DFT results

Formula & Space group & System & Functional & Remark & Result \\
\hline
SbAs$_{3}$Se$_{6}$ & P2$_{1}$/m, no. 11 & (10-2) surface & HSE06, as a correction to r²SCAN+rVV10 & about 0.4 eV more on a face of like energy & IP_HSE06 5.03 eV; E$_{vac}$ − E$_{CBM}$ (HSE06, most stable face) 4.10 eV \\
full-Heusler Ru$_{2}$VGe & - & - & r²SCAN+rVV10 & - & mean atomic volume 13 A^3/atom \\
Li$_{2}$SrBiI & R-3m, no. 166 & - & HSE06+D3 & - & net magnetic moment μ 0.0 μB/atom \\
EuAg$_{3}$MgIr$_{3}$(SO$_{4}$)$_{8}$ & C2/m, no. 12 & - & HSEsol & - & computed smallest valence-to-conduction band separation at the same k-point 2.16 eV; density ρ 5.12 g/cm^3; energy relative to the most stable decomposition products 14 meV atom⁻¹ \\